First-principles data

rhombohedral Sc2TeSe2 (space group R-3m) by r2SCAN => magnetic moment 0.00 μB/atom
tetragonal Hg4Cs (space group I4/mmm) by r2SCAN+rVV10 => magnetic moment 0.00 μB/atom
Ba3Ga3Ge2TaO14 (space group P321) by r2SCAN => magnetic moment 0.00 μB/atom
rhombohedral MgSrSbF (space group R-3m) by r2SCAN+rVV10 => magnetic moment 0.00 μB/atom